DFT results

Compound & Space group & System & Method & Result \\
\hline
SrCaTi2O6 & P4/mmm & on the lattice of SrCaZr2O6 & PBE & mean distance to the nearest neighbour 2.237 Å; mean distance from the Ti site to its 6 nearest neighbours 2.078 Å \\
ordered Sn0.25Si0.75 & R-3m, rhombohedral & fixed GeSi3 cell & r2SCAN & mean distance to the nearest neighbour 2.474 Å; mean distance from the Sn site to its 6 nearest neighbours 2.555 Å \\
Fe2PtNi & Pmmm & +1.6% biaxial strain in the (010) plane, other dimensions held & PBEsol & mean distance to the nearest neighbour 2.513 Å; shortest distance from Pt to its first shell of neighbours 2.615 Å; longest distance from Pt to its first shell of neighbours 2.651 Å \\
titanium silicide TiSi & Cmmm, orthorhombic & (001) in-plane biaxial strain of +2%, no out-of-plane cell relaxation & PBE & mean distance to the nearest neighbour 2.665 Å; shortest distance from Ti to its first shell of neighbours 2.665 Å; longest distance from Ti to its first shell of neighbours 2.861 Å \\
Hf5C2N3 & R-3m, rhombohedral & (0001) in-plane biaxial strain of +2.4%, no out-of-plane cell relaxation & PBE & mean distance to the nearest neighbour 2.311 Å; shortest distance from Hf to its first shell of neighbours 2.295 Å; longest distance from Hf to its first shell of neighbours 2.370 Å \\
CdNiPCl & I-4m2, tetragonal & fixed MgNiPCl cell & PBE & mean distance to the nearest neighbour 2.397 Å; mean distance from the Cd site to its 5 nearest neighbours 2.487 Å \\
ruthenium arsenide RuAs2 & Pnnm, orthorhombic & fixed RuP2 cell & PBEsol & mean distance to the nearest neighbour 2.302 Å; mean distance from the As site to its 4 nearest neighbours 2.338 Å \\
barium strontium titanium oxide BaSrTi2O6 & P4/mmm, tetragonal & fixed BaSrHf2O6 cell & PBEsol & mean distance to the nearest neighbour 2.217 Å; mean distance from the Ti site to its 6 nearest neighbours 2.063 Å \\